{"formula": "Ni2FeAl", "sg": "I4/mmm, No. 139", "xc": "r2SCAN", "shear elastic modulus [GPa]": 44, "E [GPa]": 121}
{"formula": "ordered Ga0.5Al1.5O3", "sg": "R3, No. 146", "xc": "r2SCAN", "shear elastic modulus [GPa]": 146, "E [GPa]": 367}